First-principles data

Calculations on gaseous NbCl5(NH3) (name: amminepentachloroniobium) with ωB97X-D3(BJ) yield a maximum bond angle θ(Cl-Nb-N) of 179 deg.